{"formula": "TaCo2Al5", "sg": "I4/mmm, tetragonal", "xc": "PBEsol+DMFT", "largest screened d-shell local moment in the paramagnetic phase [Bohr magnetons]": 0.096, "largest instantaneous d-electron local moment [Bohr magnetons]": 1.302, "mass enhancement factor": 1.289}